r2SCAN gives lutetium hafnate [No. 12] a density of 7.92 g/cm³, an energy above competing phases of 129 meV/atom and a cohesive energy of 7.47 eV/atom. In the lab, Lu2Hf2O7 (defect-fluorite, Fm-3m) shows a density of 9.95 g/cm³.
r2SCAN predicts that Zr2Cu2As3 [R-3m] has a density of 7.02 g/cm³, an energy above competing phases of 26 meV/atom, a cohesive energy of 4.74 eV/atom and a states at Fermi level of 0.36 per eV per atom.